* amorphous 1:2:1 indium-gallium-zinc oxide, O atom (bonded to 1 In, 1 Ga and 1 Zn; 2.55 Å from the defect) at an O vacancy holding one H (charge -1; as H on metal; the missing O was bonded to 3 Ga; nearest metals In at 1.6 Å, Zn at 1.7 Å, In at 2.6 Å, Ga at 2.7 Å and Zn at 3.9 Å): r²SCAN (remark: not checked against measurements; a learned potential made the glass; metals trap two of the electrons, and in HSE06 such forms are almost never as stable as charge +1; without the cell's charged background, about 0.2 eV higher per unit of positive charge; with the core hole its sign may differ) initial-state O 1s core-level binding energy shift relative to the O average in the defect-free film -0.12 eV, initial-state O 1s core-level binding energy shift relative to the same atom in the defect-free structure 0.03 eV
* conversion of adsorbed Ir(CH₂CHCH₂)(CO)₃ and adsorbed oxygen into adsorbed Ir(CH₂CHCH₂)(CO)₂ and adsorbed CO₂ on Ir(211): harmonic transition-state theory on rev-vdW-DF2 (remark: this method missed its lab check on barriers; a lower path, on which other bonds change too, may exist; the barrier may be far too high, as the path may not begin at the reactant's lowest pose; only an estimate, as no saddle converged) log10 of the site-normalized forward rate constant in s⁻¹ at unit coverages, 200 °C -6.0, log10 of the site-normalized forward rate constant in s⁻¹ at unit coverages, 300 °C -2.7, log10 of the site-normalized forward rate constant in s⁻¹ at unit coverages, 400 °C -0.4, log10 of the reverse rate constant in s⁻¹ at 300 °C, per site at unit coverages -13.7
* Ruddlesden-Popper-type Sr₅Ti₄O₁₃, (001) film at -2% biaxial strain, space group Ccce, the ideal Ruddlesden-Popper cell's axes a ≤ b: PBEsol on r2SCAN+rVV10 geometries (remark: not checked against measurements) mean Born dynamical charge of strontium in the a direction 2.47 e, site-averaged b-axis Born effective charge of strontium 2.47 e, mean Z*_cc(Sr) 2.66 e, mean Born dynamical charge of titanium in the a direction 7.33 e, site-averaged b-axis Born effective charge of titanium 7.33 e, mean Z*_cc(Ti) 6.11 e
* reaction TaH₂Cl₃(g) + e⁻ → TaHCl₃⁺(g) + H⁻(g) + e⁻: CCSD(T)//ωB97X-D3(BJ) (remark: not checked against measurements) thermochemical threshold E_th(0 K) 9.19 eV
* an isolated pair of neutral Si and Ti atoms, lowest electronic state found, relative to the separate atoms: scalar-relativistic CCSD(T) (remark: not checked against measurements) interatomic potential at 0.15 Å 10704.7 eV, interatomic potential at 0.2 Å 6124.4 eV, interatomic potential at 0.25 Å 3880.9 eV, interatomic potential at 0.3 Å 2664.4 eV, interatomic potential at 0.35 Å 1829.0 eV, interatomic potential at 0.4 Å 1280.3 eV
* amorphous Si3N4 with 4.3 NH2 and 4.3 NH per nm², reaction N-H* + Ru(EtCp)2 → N-Ru(EtCp)* + EtCpH (Ru(EtCp)2 = bis(ethylcyclopentadienyl)ruthenium) at a full inhibitor layer of acetic acid (bound by AcOH + NH2* → C2H3O2* + NH3; 4.3 per nm²), 1.16 nm² cell: r2SCAN+rVV10 (remark: a spectator ligand has slipped on or left its metal; one patch of a glass that a learned potential made; the slab has a lower form) TS bond length of the reacting H–C pair 2.57 angstrom, TS bond length of the reacting Ru–N pair 2.14 angstrom, TS bond length of the reacting N–H pair 1.41 angstrom, r_TS(Ru–C), shortest of 5 reacting contacts 2.13 angstrom, longest of 5 reacting Ru–C distances in the TS geometry 2.39 angstrom
* cubic cobalt metal (#225), isolated [100] nanowire with a diameter of 0.48 nm, made, 6 atoms per unit cell, T = 300 K, transport along the wire axis: GGA-PBEsol (remark: not checked against measurements) G_ball 3.23 G₀, area-normalized ballistic conductance 1.39 ×10¹⁵ S/m², bulk-normalized ballistic conductance per area 0.798, conductivity relative to bulk at the same constant relaxation time 1.13, majority-spin ballistic conductance fraction G_maj/(G_maj + G_min) 47 %
* surface-fluorinated monoclinic HfO₂(-111) (F areal density 18.3 nm⁻²), one impact of a neutral 35 eV Ar atom, incidence: normal, impact parameters: 1.14 Å (F, 1.0 Å above origin) and 1.30 Å (Hf, 0.5 Å below origin), slab temperature: 0 K, depth origin: topmost host atom, positive downward: r2SCAN molecular dynamics (remark: one trajectory, not a mean) kinetic energy (KE) of the bombarding particle after 29 fs 14.30 eV, kinetic energy (KE) of the bombarding particle after 39.8 fs 6.37 eV, kinetic energy (KE) of the bombarding particle after 78.3 fs 3.10 eV, kinetic energy (KE) of the bombarding particle after 107.6 fs 4.55 eV, kinetic energy (KE) of the bombarding particle after 121.3 fs 4.79 eV, kinetic energy (KE) of the bombarding particle after 148.2 fs 4.80 eV
* gas-phase reaction AlH2(N(CH3)2) → AlH(N(CH3)2) + H: r2SCAN-D4//PBE0-D3(BJ) (remark: not checked against measurements) Δ_rH(298 K) 341.4 kJ mol⁻¹
* gas-phase dissociation iBu → C3H6 + CH3, parent molecule: isobutyl radical: ωB97M-V//ωB97X-D3(BJ) (remark: not checked against measurements) bond dissociation energy at 0 K 0.92 eV
* pristine bixbyite-type In₂O₃(111), C atom (in C5H7O2; bonded to 3 H and C; one of 2 alike) of reacted acetylacetone (enol) (split into C5H7O2 (on In) and H (on O)), areal coverage of 0.56 per square nanometer: r2SCAN on r2SCAN+rVV10 geometries (remark: other products may be lower) Bader atomic charge q(C) in the electronic ground state -0.11 e, Bader charge of C with the core hole (hole charge included) -1.15 e, adsorbate Bader electron gain in the core-hole state (overstates charge transfer) 0.15, spread of initial-state C 1s binding-energy shifts over like sites (maximum minus minimum) 0.24 eV
* rhombohedral barium titanium oxide, C(O) defect: DD-RSH-CAM (1+/0) charge transition level above the VBM 3.46 eV, (1+/0) charge transition level below the CBM 1.85 eV, (0/2−) charge transition level above the VBM 3.51 eV, (0/2−) charge transition level below the CBM 1.79 eV